Computed values

| Formula | Symmetry | Theory | Unscreened Drude plasma frequency ħω_p [eV] | Lowest bare plasma energy over all polarisations [eV] | Energy of the lowest plasmon mode [eV] | −ε1/ε2 at 633 nm | Solar absorptivity of the opaque material [%] | Luminous transmittance T_lum for a 10 nm thin film [%] |
|---|---|---|---|---|---|---|---|---|
| MgGa₃ | Pmm2 | r²SCAN | 9.86 | 8.76 | 13.43 | 2.0 | 11 | 10 |